First-principles data

Calculations on langasite-type La3Zn3Ge2SbO14 with DFT-r2SCAN yield a Ge–O nearest-neighbor distance of 1.75 angstrom, a Zn–O nearest-neighbor distance of 1.91 angstrom, a Sb–O nearest-neighbor distance of 1.99 angstrom and a La–O nearest-neighbor distance of 2.38 angstrom.